Simulation summary

Task: estimate the HSE06 result for NaCd₂GaO₄ in No. 121.
Answer: calculated band gap 2.48 eV

Task: estimate the r2SCAN+D4+SOC result for C₂P₂O₆S₂ in No. 15 (pressure: 6 GPa).
Answer: calculated band gap 1.97 eV